Formula, Space group, Case, Theory, Remark, N(E) within ~0.4 eV of EF [states/eV per atom]
GeSi11C2, Cm, "neutral C vacancy (site 1 of 2), 28-atom cell", DFT (LDA), doubtful: a label or description may not fit the structure that was computed, 0.149
TaCoCuAl, P4mm, "Au substituting for Co, 1 in 8", hybrid DFT (HSE06), -, 0.424
A7 antimony, -, "scandium at a substitutional site (ScSb), doped with 3.12% scandium", hybrid DFT (HSE06), -, 0.128
hexagonal Zr6IrSn2, "P-62m, no. 189", -, MVS, -, 0.834